AgNaSn2Cl6 [R3, No. 146] by PBEsol -> stiffness matrix element C13 13.53 GPa, stiffness matrix element C33 18.74 GPa, stiffness matrix element C44 4.00 GPa, Voigt-Reuss-Hill Poisson ratio ν_VRH 0.432, polycrystalline longitudinal sound velocity 2.458 km s⁻¹, isotropic aggregate VS 0.851 km s⁻¹
BaSb2B2O7 [R32, No. 155] by PBEsol -> stiffness matrix element C13 48.48 GPa, stiffness matrix element C33 97.97 GPa, stiffness matrix element C44 17.37 GPa, Voigt-Reuss-Hill Poisson ratio ν_VRH 0.360, polycrystalline longitudinal sound velocity 4.708 km s⁻¹, isotropic aggregate VS 2.204 km s⁻¹